With HSE, we obtain for the (11-20) surface of Ga3BN3P (P3m1) (7.9 Å film) an EA of 3.59 eV.
With HSE, we obtain for a Bi2InS4I(010) slab (C2/m, no. 12) (film thickness 9.8 Å) an EA of 3.89 eV.
Calculations on an actinium oxybromide(100) slab (P4/nmm, no. 129) (film thickness 4.3 Å) with HSE yield an EA of 2.16 eV.
Calculations on a Ba3In2O4S2(101) slab (I4/mmm, no. 139) (film thickness 12.7 Å) with GGA-PBEsol yield an EA of 4.19 eV.
Calculations on an AlGa2N3(100) slab (Cmc2_1, no. 36) (film thickness 14.2 Å) with DFT-LDA yield an EA of 3.86 eV.
Calculations on a K2Li3Br5(010) slab (C2/m, no. 12) (film thickness 4.2 Å) with r²SCAN yield an EA of 1.58 eV.
With TM, we obtain for a GaAl2N3(100) slab (I-4m2, no. 119) (film thickness 6.3 Å) an EA of 3.49 eV.
With HSE, we obtain for the (11-20) surface of GaAl3N3As (P3m1) (4.9 Å film) an EA of 3.62 eV.
With HISS, we obtain for a scheelite lutetium orthoniobate(001) slab (film thickness 5.4 Å) an EA of 2.38 eV.
With LDA+SOC, we obtain for a nanosheet of 1T-hafnium(IV) selenide (2-layer slab) an EA of 5.29 eV.
Calculations on a NiAlNO(100) slab (P4/nmm, no. 129) (film thickness 3.5 Å) with GGA-PBEsol yield an EA of 4.42 eV.
Calculations on a nanosheet of W3MoS8 (Pm, no. 6) (2-layer slab) with r2SCAN+rVV10 (remark: doubtful) yield an EA of 4.18 eV.
Calculations on the (010) surface of BaPdO3 (C2/m) (8.4 Å film) with r²SCAN yield an EA of 4.02 eV.
Calculations on a nanosheet of Ga4Se3S (Cm, no. 8) (2-layer slab) with HSE06@PBE (remark: doubtful) yield an EA of 3.61 eV.
Calculations on a neutral fluorine-site vacancy (V_F) (site 2 of 3) in a sheet of AuCoF6 (32-atom simulation cell) with HSEsol (remark: doubtful) yield an EA of 7.39 eV.
With HSE, we obtain for the (010) surface of Al5PAsSb3 (Imm2) (6.3 Å film) an EA of 4.85 eV.
With r2SCAN+rVV10, we obtain for a nanosheet of nickel(II) perrhenate (P-3m1, no. 164) (layer number N = 1) an EA of 5.14 eV.
With r²SCAN, we obtain for a Ga3Al2P2Sb3(11-20) slab (R3m, no. 160) (film thickness 8.3 Å) an EA of 4.04 eV.
With r2SCAN+D3(BJ), we obtain for a Li2HCl(11-20) slab (R-3m, no. 166) (film thickness 8.3 Å) an EA of 1.35 eV.
Calculations on the (11-20) surface of YScAl2N4 (R3m) (7.8 Å film) with rev-vdW-DF2 yield an EA of 2.79 eV.
With r²SCAN, we obtain for an Al3PAs2(100) slab (C2, no. 5) (film thickness 11.9 Å) an EA of 4.28 eV.
Calculations on the (10-10) surface of CoPtF6 (R-3) (5.8 Å film) with HISS (remark: doubtful) yield an EA of 8.32 eV.
With rev-vdW-DF2, we obtain for a sheet of MgSn7O8 (Amm2) (2 layers) (remark: doubtful) an EA of 3.03 eV.
Calculations on an Y4N2S2Se(010) slab (C2/m, no. 12) (film thickness 3.8 Å) with HSE yield an EA of 2.94 eV.
Calculations on an InMnVF6(11-20) slab (P312, no. 149) (film thickness 8.2 Å) with PBEsol+U yield an EA of 3.72 eV.
Calculations on a Cd2ZnSeTe2(010) slab (Cm, no. 8) (film thickness 4.4 Å) with DFT-LDA yield an EA of 3.41 eV.
Calculations on the (100) surface of NaBTiO4 (I-4) (7.4 Å film) with GGA-PBEsol yield an EA of 4.16 eV.
With vdW-DF3-opt2, we obtain for a nanosheet of Hf3S4SeTe (Cm, no. 8) (2-layer slab) (remark: doubtful) an EA of 5.25 eV.
Calculations on a B2CS(110) slab (I-42d, no. 122) (film thickness 8.8 Å) with HSE yield an EA of 3.93 eV.
Calculations on a nanosheet of WMo2Se4Te2 with r²SCAN (remark: doubtful) yield an EA of 4.19 eV.
With GGA-PBEsol, we obtain for a Ga2GeS(110) slab (I-42d, no. 122) (film thickness 7.9 Å) an EA of 4.01 eV.
Calculations on a MgCdZnS3(100) slab (Imm2, no. 44) (film thickness 7.9 Å) with HSE yield an EA of 3.45 eV.